DFT results

According to vdW-DF3-opt2, tetragonal CaSc$_{4}$Pd$_{5}$ (space group P4/mmm, No. 123) (remark: doubtful: it includes the strain energy of another functional's geometry) has a heat of formation of -0.9 eV/atom. At the LDA level, hexagonal FePt$_{5}$ (space group P-62m, No. 189) shows a theoretical energy gap of 0.0 eV. According to HSE06, the Sr$_{\mathrm{Al}}$ (q = 0) defect (site 1 of 3) in tetragonal SrZn$_{2}$Al$_{6}$ (space group P4/mmm, No. 123) (36-site supercell, all Δμ = 0 relative to the elemental phases) (remark: doubtful: it includes the strain energy of another functional's geometry) has an E$_{f}$ of 1.3 eV. According to AM05, the (11-20) face of rhombohedral Pt$_{3}$Cu (space group R-3m, No. 166) (t$_{film}$ = 4.1 Å) has a density of states within about 0.2 eV of the Fermi energy of 2.006 states/eV per atom. At the HSE06 level, tetragonal ordered Mg$_{0.5}$Hg$_{0.25}$Zn$_{0.25}$S (space group I-42m, No. 121) shows a CBM effective mass of 0.22 m_0. At the r2SCAN level, the v$_{\mathrm{O}}$ (q = 0) defect in monoclinic Hg$_{2}$OCl (space group C2/c, No. 15) (calculated in a cell of 32 atoms) shows a theoretical widest gap in the density of states around E$_{F}$ of 1.628 eV and a theoretical energy of the lowest unoccupied state relative to the highest occupied state of 1.628 eV. At the r²SCAN+D3(BJ)-ATM level, the (1 0 0) face of monoclinic In$_{6}$P$_{5}$As (space group C2, No. 5) (t$_{film}$ = 6.3 Å) shows a specific surface energy of 0.9 J/m2. At the PBEsol+DMFT level, orthorhombic Mn$_{2}$Co$_{3}$Ge (space group Cmmm, No. 65) shows a maximum long-time d-shell magnetic moment in the paramagnetic phase of 3.517 μB and a max. instantaneous d moment of 3.684 μB. According to PBEsol, orthorhombic NbRh$_{5}$ (space group Cmmm, No. 65) (remark: without LO-TO splitting) has a highest phonon wavenumber at q = 0 (without LO–TO splitting) of 253 cm-1. At the HSE03 level, tetragonal CaZrIr$_{2}$ (space group P4/mmm, No. 123) shows a theoretical energy gap of 0.0 eV. At the PBEsol level, orthorhombic Ti$_{3}$NbAl$_{6}$Pt$_{6}$ (space group Pmm2, No. 25) shows a density of states within about 0.4 eV of the Fermi energy of 0.638 states/eV per atom, a shear modulus (VRH average) of 78.66 GPa, an isotropic Young's modulus in the Voigt–Reuss–Hill (VRH) scheme of 204.8 GPa, a highest zone-center phonon frequency of the computed cell of 342.1 cm-1, an excess enthalpy over a mechanical mixture of Pmmn Nb$_{2}$Al$_{3}$Pt$_{3}$ and Pmmn Ti$_{2}$Al$_{3}$Pt$_{3}$ of -11.99 meV per atom and a Voigt-Reuss-Hill Poisson ratio ν$_{VRH}$ of 0.302. According to PBEsol, the (010) surface of SiGe (space group Cm) (7.9 Å film, hydrogen-capped) has an ionization potential (IP) of 4.6 eV. At the HSE12 level, a neutral Ta-on-Mo antisite (next to 8 Mo) in TaMo3 (space group P4/mmm) (32-atom cell) shows a density of states within about 0.4 eV of the Fermi energy of 0.372 states/eV per atom. According to PBEsol, tetragonal Pt$_{3}$CuAl$_{2}$ (space group P4/mmm, No. 123) has an elastic tensor component C$_{33}$ of 259.3 GPa, an elastic tensor component C$_{44}$ of 88.97 GPa, a Voigt-Reuss-Hill Poisson ratio ν$_{VRH}$ of 0.340, a polycrystalline longitudinal sound velocity of 4.699 km/s, a shear sound speed (polycrystalline) of 2.312 km/s and a Debye temperature from elastic wave velocities of 321.7 K. According to PBEsol, a sheet of As2S2Se has an ionization potential (IP) of 5.6 eV. At the r²SCAN+rVV10 level, an ultrathin sheet of monoclinic FeNiSe$_{4}$ (space group C2/m, No. 12) (1-layer slab) shows a cleaving energy of 0.4 J/m2. According to HSE06, the (10-10) surface of Ta2RuAl3 (space group P63/mmc) (13.3 Å film) has a density of states within about 0.2 eV of the Fermi energy of 0.463 states/eV per atom. At the r2SCAN level, monoclinic tantalum tetratelluride (TaTe$_{4}$) (space group C2/c, No. 15) shows a cell parameter a of 9.352 Å, a b-axis lattice constant of 9.370 Å and a unit-cell edge length c of 6.928 Å. According to r²SCAN+rVV10, the Ru$_{\mathrm{Co}}$ defect in cubic Ti$_{2}$Co$_{6}$B (space group Fm-3m, No. 225) (substituted fraction x = 1/24) (remark: doubtful: it includes the strain energy of another functional's geometry) has a substitution energy of -0.1 eV. According to PBEsol, tetragonal Ru$_{3}$RhAl$_{4}$ (space group P4/mmm, No. 123) has a bulk modulus B$_{0}$ of 218 GPa. At the r2SCAN level, the W$_{\mathrm{i}}$ (q = 0) defect in monoclinic WTi$_{2}$SnS$_{8}$ (space group C2/m, No. 12) (calculated in a cell of 36 atoms) shows a largest displacement magnitude among host-lattice atoms of 1.297 Å. At the HSEsol level, the (1 0 0) face of tetragonal Ag$_{7}$Al (space group I4/mmm, No. 139) (t$_{film}$ = 4.0 Å) shows a work function φ of 4.4 eV. According to HSEsol, Ba2SrCa (space group F-43m) has a density of states within about 0.4 eV of the Fermi energy of 1.214 states/eV per atom. According to HSE06, RbSiH3 (space group P21/m) has a heat of formation of -0.2 eV/atom. At the HSE06 level, Zn substituting for Ag in CaYAgCu (space group F-43m) (1 in 8) shows a density of states within about 0.4 eV of the Fermi energy of 0.622 states/eV per atom. According to PET-OMat-S (machine-learned potential), tetragonal ordered CuIn$_{0.5}$Al$_{0.5}$Se$_{2}$ (space group I-42m, No. 121) has a bulk modulus B$_{0}$ of 59 GPa. At the r²SCAN+SOC level, the Zn$_{\mathrm{Pt}}$ defect (site 1 of 7) in monoclinic Pt$_{11}$Al$_{5}$ (space group P2/m, No. 10) (substituted fraction x = 1/22) (remark: doubtful: it includes the strain energy of another functional's geometry) shows a substitution energy of -0.6 eV. According to PBEsol, the v$_{\mathrm{Nb}}$ (q = 0) defect in hexagonal Zr$_{3}$Nb$_{2}$Sn$_{3}$ (space group P6$_{3}$/mcm, No. 193) (calculated in a cell of 32 atoms) has a density of states within about 0.4 eV of the Fermi energy of 0.681 states/eV per atom. At the SOGGA level, tetragonal Ti$_{5}$S$_{4}$ (space group I4/m, No. 87) shows a density of states within about 0.4 eV of the Fermi energy of 0.755 states/eV per atom. According to MS1, tetragonal ThRuSi$_{3}$ (space group I4mm, No. 107) has a density of states within about 0.4 eV of the Fermi energy of 0.364 states/eV per atom. At the PBEsol level, the (11-20) face of trigonal BaLaAu$_{2}$Sn$_{2}$ (space group P-3m1, No. 164) (t$_{film}$ = 9.6 Å) shows a work function φ of 3.6 eV. At the HSE06 level, the Mn$_{\mathrm{W}}$ defect in scheelite-type strontium tungstate (substituted fraction x = 1/8) shows a cell parameter a of 5.421 Å, a unit-cell edge length c of 12.05 Å, an average nearest-neighbor distance at the 4-coordinate dopant site of 1.632 Å and a ΔV/V (per-atom volumes) of -0.521 %.